First-principles data

At the PBEsol level, a (001) film of LaPd4Sn6 (thickness ≈ 10 Å, indices referred to the ordered cell, Ge substituted for the outermost Sn) shows an E_vac − EF of 4.52 eV. According to optB88-vdW, the Y2Al(0 0 1) surface (Pnma) (9.4 Å thick film) has an E_vac − EF of 3.02 eV. According to PBEsol, a (100) film of CuAl8 (about 8 Å thick ({110} on the underlying cubic axes)) has an E_vac − EF of 3.87 eV. At the PBEsol level, the Hf2Zn(1 0 0) surface (I4/mmm) (11.2 Å thick film) shows an E_vac − EF of 3.75 eV. According to HSEsol, the Ni3Te2Se4(1 1 0) surface (C2/m) (7.2 Å thick film) has an E_vac − EF of 5.48 eV. At the PBEsol level, the Ti3Sn(0 1 0) surface (Cmcm) (15.6 Å thick film) shows an E_vac − EF of 4.06 eV. According to HSE06, the (001) surface of NbAu2 (Cmcm) (7.2 Å film) has an E_vac − EF of 4.90 eV. According to HISS, the FeCoNi2(10-10) surface (P-3m1) (6.4 Å thick film) has an E_vac − EF of 4.42 eV. At the HSEsol level, the Sc3AgIn2(10-10) surface (P-3m1) (8.5 Å thick film) shows an E_vac − EF of 3.66 eV. At the HSE06 level, a (11-20) film of BaMgAu2 (thickness ≈ 14 Å, indices referred to the ordered cell, Ag substituted for the outermost Au) shows an E_vac − EF of 3.14 eV. At the PBEsol level, the PtTe5(1 0 0) surface (P2/m) (20.4 Å thick film) shows an E_vac − EF of 4.72 eV. At the HSEsol level, the Mg3Ag3Zn2(1 0 0) surface (Immm) (8.3 Å thick film) shows an E_vac − EF of 3.71 eV. According to PBEsol, the ZrMoSi(0 1 0) surface (Pnma) (5.2 Å thick film) has an E_vac − EF of 4.01 eV. At the r2SCAN level, the Y2ZnIn(1 1 0) surface (P4/mmm) (7.6 Å thick film) shows an E_vac − EF of 3.72 eV. At the WC level, a (100) film of chromium diphosphide (around 7 Å in thickness) shows an E_vac − EF of 4.68 eV. At the PBEsol level, the (001) surface of wilkmanite (Ni3Se4) (C2/m) (15.8 Å film) shows an E_vac − EF of 5.21 eV. According to r2SCAN+SOC, the Pd8GaTe2(0 0 1) surface (P-1) (12.7 Å thick film) (remark: doubtful: the cells may differ in a second way, such as a distortion that only some of them made, so their differences needn't come from the stated change) has an E_vac − EF of 4.69 eV. At the r2SCAN level, the AgMnSe2(10-10) surface (P-3m1) (6.5 Å thick film) shows an E_vac − EF of 5.57 eV. In experiments on Ag (fcc, Fm-3m), the work function is 4.26 eV. According to PBEsol, the fcc silver(3 1 1) surface (12.2 Å thick film) has an E_vac − EF of 4.35 eV. According to HSE06, the (110) surface of NbNi2Al (P4/mmm) (13.7 Å film) has an E_vac − EF of 4.39 eV. According to r2SCAN+SOC, the (010) surface of Mg4La2IrRh (Amm2) (10.4 Å film) has an E_vac − EF of 3.15 eV. At the r2SCAN level, the Mo2CoNi2Si4(11-20) surface (P-3m1) (3.8 Å thick film) shows an E_vac − EF of 4.68 eV. At the r2SCAN+rVV10 level, the Mo3Co3Al2(10-10) surface (R32) (6.0 Å thick film) shows an E_vac − EF of 4.62 eV. At the MS0 level, the (100) surface of W2Al5 (P4/mbm) (13.7 Å film) shows an E_vac − EF of 4.52 eV.